DFT results

- InZr3N5 (P-1): r²SCAN computed band gap 1.45 eV
- LiLa3HfTiO9 (Pc): r²SCAN bulk elastic modulus 122 GPa
- MnCo2As (I-4m2), (001) surface: r²SCAN surface energy γ 1.12 J/m2
- MgZn2O3 (Immm): r²SCAN theoretical density 5.86 g/cm³, energy relative to competing phases 65 meV atom⁻¹, atomisation energy per atom 4.21 eV/atom